crystal, system, functional, remark, result
bare Ru(0001), "ordered monolayer of the alcohol C4H10O (R-OH → RO* + ½ H2, R = butyl), 3.97 molecules per nm², 1 per cell", optB88-vdW on rev-vdW-DF2 geometries, this kind of calculation missed its lab check; such changes were mostly too negative; noisy by about 0.05 eV, change in work function on coating -1.92 eV
"dried amorphous SiO₂ with 1.4 × 10¹⁴ free OH/cm² and strained, exposed surface Si", "reaction RuO4 → RuO3* + O* (opening one of the surface's Si-O bonds), 1.45 nm² slab cell, gas phase at 10 Pa", transition-state theory on r2SCAN+rVV10, this method missed its lab check on sticking probabilities; a higher saddle may lie on the way; an unconfirmed saddle; one patch of a glass that a learned potential made; the slab has a lower form; with estimated vibrations, log10 of the prefactor of the reaction from the adsorbed state in s⁻¹ (250 °C) 12.9; log10 of the rate constant of the reaction from the adsorbed state in s⁻¹ (250 °C) 6.2
bare monoclinic HfO2(-111), "F atom (in C4F5; bonded to C; F-C 1.30 Å; one of 2 alike) of reacted hexafluorobutadiene (split into C4F5 (on Hf and O) and F (on Hf)), coverage 0.76 per nm²", PBEsol ΔSCF on r2SCAN+rVV10 geometries, not checked against measurements; other products may be lower, "core-level F 1s binding-energy shift (relative to F bonded to C in gaseous C4F6, 1.31 Å from its heavy neighbour) -1.11 eV"
(0001) surface of LaF₃, "reaction La* + 3 F* + 2 CH4(g) → La vacancy + LaF(CH3)2(g) + 2 HF(g) at a top La atom (originally bonded to 9 F), 1.33 nm² supercell", ωB97M-V//r2SCAN+rVV10, r2SCAN+rVV10 missed its lab check on which materials etch, overall reaction energy per atom removed 12.19 eV